Q: What does r2SCAN give for LuFe6Ga6 (space group Immm, orthorhombic)?
A: The states at the Fermi level is 0.39 per eV per atom.

Task: estimate the r²SCAN+rVV10 result for Cs3Pu3SbS8 (space group R-3m, rhombohedral).
Answer: spin polarisation of current 100 %

Q: What does r2SCAN give for YCoSi2 (space group Cmcm, orthorhombic)?
A: The resistivity times mean free path along worst axis is 33.3 ×10⁻¹⁶ Ω m².

Task: estimate the r2SCAN result for CaGd4O7 (space group P-1).
Answer: bulk modulus 132 GPa

Task: estimate the r²SCAN+rVV10 shifted to the HSE06 gap result for α-KrF2 (space group I4/mmm, tetragonal).
Answer: theoretical onset above band gap 0.56 eV, onset of direct absorption at 10 per μm 6.12 eV, direct absorption at 589 nm 0.00 per μm and efficiency of an ideal solar cell 0.5 μm thick by direct absorption 0.0 %

Q: What does r2SCAN give for CsK3Cd2Sn2 (space group Pm, monoclinic)?
A: The distance to the next valence band is 0.40 eV.

Q: What does r²SCAN+U give for Zn2MnTeO6 (space group C2/c)?
A: The net magnetic moment is 0.00 μB/atom.

Q: What does r2SCAN give for Mg3CrH7 (space group Cmcm, orthorhombic)?
A: The states at the Fermi level is 0.052 per eV per atom.

Q: What does r2SCAN give for BaAgAuGe2 (space group I-4m2)?
A: The elastic constant (C11) is 117 GPa, the elastic constant (C12) is 33.7 GPa, the elastic constant (C13) is 52.9 GPa, the elastic constant (C33) is 109 GPa, the elastic constant (C44) is 43.1 GPa and the elastic constant (C66) is 25.3 GPa.

Task: estimate the r2SCAN result for PrGeSi (space group Imma).
Answer: elastic constant (C11) 107 GPa, elastic constant (C12) 61.0 GPa, elastic constant (C13) 54.5 GPa, elastic constant (C22) 99.0 GPa, elastic constant (C23) 73.2 GPa and elastic constant (C33) 98.5 GPa

Task: estimate the r2SCAN result for K2Na2ThO4 (space group C2/m).
Answer: mean Bader charge (K) 0.81 e, mean Bader charge (Na) 0.84 e, mean Bader charge (Th) 2.61 e and mean Bader charge (O) -1.47 e

Task: estimate the r²SCAN+rVV10 result for Ba2TiSe3S (space group Immm, orthorhombic).
Answer: interband ε2 (0.5 eV) 2.7, interband ε2 (0.75 eV) 1.5, interband ε2 (1 eV) 2.6, interband ε2 (1.25 eV) 5.3, interband ε2 (1.5 eV) 9.8 and interband ε2 (2 eV) 11

Task: estimate the r²SCAN+rVV10 result for RbTbSe2 (space group R-3m, rhombohedral).
Answer: shear modulus 26.0 GPa, Young's modulus 64.7 GPa, Poisson ratio 0.24, density 5.52 g/cm³, hydrostatic bulk modulus 41.8 GPa and universal anisotropy index 0.71

Q: What does r²SCAN+rVV10 give for PdAuBi4 (space group P2_1/c, monoclinic)?
A: The states at Fermi level with spin-orbit coupling is 0.48 per eV per atom.

Task: estimate the r²SCAN+rVV10 result for TlPHSe3 (space group C2/m, monoclinic).
Answer: nearest neighbours (H–Se) 1.76 Å, nearest neighbours (P–Se) 2.14 Å and nearest neighbours (Tl–Se) 3.24 Å

Task: estimate the r²SCAN with spin–orbit coupling result for CaScCo4 (space group F-43m, cubic).
Answer: spin magnetisation 0.65 T

Q: What does HSE06 give for HfTiN (space group P3m1, trigonal)?
A: The theoretical band gap is 0.00 eV.

Task: estimate the r2SCAN result for Zr2CuN (space group Cmcm).
Answer: formation energy -1.06 eV/atom

Task: estimate the HSE06 result for BaCaZnS3 (space group Cmcm, orthorhombic).
Answer: theoretical band gap 3.14 eV

Task: estimate the r2SCAN result for hcp Er.
Answer: mean interband ε2 from 800 to 2500 nm 23

Q: What does r2SCAN give for Cu2FeSn3S8 (space group R-3m, rhombohedral)?
A: The net magnetic moment is 0.00 μB/atom.

Q: What does r2SCAN give for Tl2U3O8(IO3)4 (space group P-1, triclinic)?
A: The formation energy is -1.62 eV/atom.

Q: What does r2SCAN give for ScCo3P2 (space group C2/m)?
A: The mean Bader charge (Sc) is 1.64 e, the mean Bader charge (Co) is -0.04 e and the mean Bader charge (P) is -0.76 e.

Task: estimate the r2SCAN result for VRh2Pt4 (space group C2/m).
Answer: theoretical band gap 0.00 eV